First-principles data

r2SCAN+rVV10 gives wurtzite AlN with Ca on 8.33% of the cation sites and Ti on 8.33% of the cation sites ((0001) film at +2% biaxial strain, one quasi-random Al40Ca4Ti4N48 cell, uniform polarization reversal through the layered hexagonal structure) (remark: not checked against measurements) a polarization reversal barrier of 232.7 meV per formula unit, an energy of the switched state referenced to the as-built state, dopants staying on the same sites of 15.3 meV per formula unit and a half of the polarisation reversal 2P_s along the c-axis of 116.7 μC/cm².

optB88-vdW//rev-vdW-DF2 predicts that the reaction CH3OH* → CH2OH* + H* on Ir(111) precovered with 1.9 hfac per nm² (1.61 nm² cell, hfac: hexafluoroacetylacetonate) (remark: not checked against measurements) has a reaction energy relative to isolated adsorbed species, without coadsorbate interactions of 0.14 eV.

HSE06 on r2SCAN geometries gives an O atom (bonded to 2 Ga and 2 Zn; 3.93 Å from the defect) at interstitial H (charge +1; as a hydroxyl; nearest metals Zn at 2.4 Å, Zn at 2.5 Å, Ga at 2.6 Å, Zn at 2.7 Å and Ga at 3.0 Å) in Ga-Zn-O in the amorphous phase (Ga:Zn at. ratio 2:1) (remark: such values missed their lab check; a learned potential made the glass; includes a lasting rearrangement of the glass) a ¹⁷O quadrupole coupling C_Q (eQV_zz/h) of -2.77 MHz.

HSE06 on r2SCAN geometries gives an O atom (bonded to 3 In; 3.33 Å from the defect) at an O vacancy holding two H (charge 0; as two H on metals; the missing O was bonded to 1 In and 2 Ga; nearest metals Ga at 2.0 Å, Ga at 2.2 Å, In at 2.3 Å, Ga at 2.8 Å and Ga at 3.5 Å) in In-Ga-O in the amorphous phase (In:Ga at. ratio 1:2) (remark: such values missed their lab check; a learned potential made the glass) a ¹⁷O quadrupole coupling C_Q (eQV_zz/h) of 5.19 MHz.

rev-vdW-DF2 predicts that the band of the bend of OH bonded to two Hf (the 3rd highest in wavenumber of 4 such; one mode per cell) at the reacting site after the step O-H* + RuCp2 → O-Ru(C5H5)* + CpH on hydroxylated (-111) face of monoclinic-phase HfO2 with singly coordinated OH at 2.3 nm⁻² and bridging OH at 2.3 nm⁻² (supercell cross-section 1.3 nm²) (remark: such values missed their lab check in r2SCAN+rVV10; the product may have lower forms) has a harmonic frequency of 802 cm-1.

DFT-LDA gives zinc blende ZnO co-doped with 25% Na and 25% Sc on the cation sites (relaxed lattice parameters and positions (zero stress), one Zn24Na12Sc12O48 SQS, no configurational averaging) (remark: not checked against measurements) an energy relative to the rock salt phase of 214.6 meV per formula unit.

r2SCAN+rVV10 predicts that a surface Ru atom (bonded to 9 Ru, and to C of the adsorbate; level with the adsorbate-free surface's top heavy atom) beside reacted Ru(EtCp)2 (rearranged) on bare Ru(0001) (coverage 0.99 per nm²) (remark: other products may be lower) has a minimum Ru–Ru bond length of 2.58 angstrom, a d_max(Ru–Ru) of 2.75 angstrom and a surface–adsorbate Ru–C bond length of 2.19 angstrom.

HISS predicts that a Si dangling bond (backed by three O) near the interface of SiO2 on Si(001) (model 4) (3.8 Å into the amorphous SiO2 from interface 1, total charge +1, reaction: Si-H + H on an anion → bare Si + H2) (remark: one path at one site in one model; the bonds that change differ from those named; the reactants have a lower arrangement; the same calculation in HSE06 missed its lab check) has a reactant-state energy measured from the separated neutral dangling bond, H2 in vacuum and a hole at the valence band maximum of silicon of -1.19 eV.

HSE06 ΔSCF on r2SCAN geometries predicts that the metal atom (of those within 4 Å) whose 1s level changes most at an O vacancy (charge +2) in a-InGaZnO4 obtained at a quenching rate of 270 K ps⁻¹ (remark: not checked against measurements; a learned potential made the glass; some sites aren't minima in HSE06; some sites include a lasting rearrangement of the glass) has an In 3d binding energy shift scatter (1σ, 14 sites where the selected atom is In) of 0.29 eV.

r2SCAN meta-GGA gives a N dopant on an O site (NO) in α-quartz GeO2 (space group P3_121) (overall spin moment 1 μB when the defect charge is 0, 0 μB when it is -1) (remark: such barriers missed their lab check, and real ones can be far lower) a classical thermal barrier for electron capture from the 1D configuration-coordinate model, starting charge state 0 of 0.06 eV, a Marcus-theory energy barrier to electron capture, initial charge 0 of 0.06 eV and a Marcus barrier height for hole trapping at the defect with charge -1 of 0.56 eV.

r2SCAN molecular dynamics predicts that a recoiling Al atom in AlN (space group P63mc) (wurtzite structure, bonded to 4 N, 192-atom cell at 0 K, kicked along [-0.52 1 -0.48 0.13], 41° from pointing at a bonded neighbour, on a line that passes 0.4 Å from the Al atom 3.1 Å ahead, one trajectory after a recoil of 61.6 eV) has a kinetic energy of the primary knock-on atom at 3.22 fs of 56.46 eV, a kinetic energy of the primary knock-on atom at 4.86 fs of 50.89 eV, a kinetic energy of the primary knock-on atom at 7.16 fs of 44.01 eV, a kinetic energy of the primary knock-on atom at 10.94 fs of 29.31 eV, a kinetic energy of the primary knock-on atom at 16.42 fs of 14.93 eV and a kinetic energy of the primary knock-on atom at 24.14 fs of 8.14 eV.

DD-PBE0 on HSE06 geometries gives a W interstitial defect (W_i) in wurtzite GaN (charge +2, spin 1, about Cs symmetry, nucleus: W with 4 N at 1.96 to 2.54 Å and 1 Ga at 2.38 Å, part of the defect and with the most spin) a ∫(ρ↑ − ρ↓) dV over the atom's Voronoi cell of 1.446 electrons.

RPBE on r2SCAN geometries predicts that Re on Ta's site in amorphous Ta40W35Si25 (mean over sites) (remark: not checked against measurements; a learned potential made the glass; only 2 sites gave a value) has an E_sub with μ_Re and μ_Ta set to the bulk elements of 0.35 eV.

optB88-vdW//rev-vdW-DF2 predicts that SiH3 on Si-terminated Mo3Si(110) with 3.7 preadsorbed N(CH3)2 per nm² (cell cross-section 1.35 nm^2) (remark: the same calculation in rev-vdW-DF2 missed its lab check on clean surfaces; the layer rearranges into a higher form than its reference, and a lower one may exist; the search may have missed a lower arrangement of the layer) has a ΔE_form (ref. SiH4(g) and H2(g)) of -0.54 eV and a coverage-induced change in adsorption energy from the clean surface (positive if weaker) of 0.44 eV.

r2SCAN+rVV10 predicts that a regular Si-O bond near the interface of SiO2 on the polar faces of 4H-SiC (model 3) (0.2 Å into the amorphous SiO2 from interface 1, the Si face, (0001), of 4H-SiC against SiO2, total charge 0, reaction: Si-O + H2 → Si-H + H-O) (remark: one path at one site in one model; not checked against measurements) has an activation energy of the forward reaction of 2.07 eV, a backward barrier of 1.83 eV and a ΔE = E_final − E_initial of 0.24 eV.

ωB97M-V with measured sublimation enthalpies and rev-vdW-DF2's formation energy of the solid predicts that the reaction TiCpCl3(g) + SiCl4(g) + 4 H2(g) → TiSi(s) + CpH(g) + 7 HCl(g) (remark: this method missed its lab check) has a ΔH(298 K) of reaction of 5.43 eV.

PBEsol + non-self-consistent spin-orbit coupling on rescaled r2SCAN geometries gives a freestanding [0001]-oriented nanowire, 0.65 nm in diameter, of Re (space group P6_3/mmc) (longitudinal transport at 300 K, 10 atoms per period) (remark: not checked against measurements) a ballistic conductance G_b of 6.09 G₀, a specific ballistic conductance G_b/A of 1.44 ×10¹⁵ S/m², a ballistic conductance per unit area relative to bulk of 1.45 and a relative conductivity σ/σ_bulk (constant-τ approximation, same τ for both) of 1.09.

HSE06 hybrid DFT gives an I dopant on a Se site (ISe) in ordered GeSe0.75S0.25 (space group P-1) (ordered alloy, Wyckoff position 2i, coordinated by 3 Ge at an average distance of 2.57 Å) (remark: this method missed its lab check) a max. stable charge state q of 1 e and a lowest stable defect charge state of -1 e.

HSE06 hybrid DFT gives the Zr–O complex (Zr_Si–O_i) in α-quartz SiO2 (most stable geometry for each charge state) (remark: depends on the cell's size; it may have changed its form; not checked against measurements) a change in defect formation energy at +2% biaxial strain in the (001) plane for charge state -2, with the Fermi level at the VBM of -404 meV.

HSE06 on r2SCAN geometries gives a Ga atom (bonded to 4 O; 2.94 Å from the defect) at an O vacancy holding one H (charge -1; as H on metal; the missing O was bonded to 4 In; nearest metals In at 2.1 Å, In at 2.2 Å, In at 2.3 Å, In at 2.4 Å and Ga at 2.7 Å) in In-Ga-O in the amorphous phase (In:Ga at. ratio 2:1) (remark: such values missed their lab check; a learned potential made the glass; it may ionize in a larger cell; metals trap two of the electrons, and in HSE06 such forms are almost never as stable as charge +1) a quadrupole interaction constant C_Q of the ⁷¹Ga nucleus of 21.6 MHz.

LAK on r2SCAN geometries predicts that an O atom (bonded to 3 In and 1 Ga at 1.87 to 2.33 Å) in In-Ga-O in the amorphous phase (In:Ga at. ratio 3:1) (pristine, quenched model 5) (remark: such values missed their lab check; a learned potential made the glass) has a ¹⁷O quadrupole coupling C_Q (eQV_zz/h) of -2.40 MHz.

r2SCAN meta-GGA gives the B–Bi complex (BGe–BiGe) in diamond-cubic Ge (at the measured lattice, charge 0, C3v symmetry, local vibrational mode: the highest of 2, 2-fold degenerate) a fraction of the mode's kinetic energy localized on the defect's B atom of 0.93, a fraction of the mode's kinetic energy on a Ge atom 2.13 Å from the defect's B atom (largest fraction among 3 such atoms) of 0.02, a 2nd highest kinetic energy distribution (KED) fraction among the 3 germanium atoms 2.13 Å from the defect's boron of 0.02 and a kinetic energy fraction of the mode localised on the 3rd largest contributor of the 3 Ge neighbours at 2.13 Å from the defect B of 0.02.

PBEsol ΔSCF on r2SCAN+rVV10 geometries predicts that a surface Ni atom (bonded to H and 5 Si, and to Si of the adsorbate; 0.2 Å above the adsorbate-free surface's top heavy atom) beside intact adsorbed SiH3(NMe2) on NiSi(010) (clean surface, Pnma indexing, b = shortest axis) (coverage = 0.89/nm2) (remark: its lab check passed, but had no case like this; the thin slab distorts; the surface is metastable, as it has a lower form) has a Ni 2p3/2 binding energy shift relative to the substrate peak of -0.40 eV.

DFT (PBEsol) gives the band of the Hf-N stretch of NH2 bonded to Hf and N (mixed with the symmetric Hf-N stretch of NH2 bonded to Hf and Si; one mode per cell) at the reacting site after the step N-HfCl3* + N2H4 → N-HfCl2(NHNH2)* + HCl (earlier: HfCl4 binds at N-H and loses Cl as HCl) on β-Si3N4(0001) with 6.0 NH2/nm² and 6.0 NH/nm² (supercell cross-section 1.5 nm²) (remark: the product may have lower forms) a mean bond distance of the stretching bonds of 2.285 angstrom.